Calculated properties

optB88-vdW predicts that FeNi2Te4 in C2/m has a magnetic moment of 0.10 μB per atom.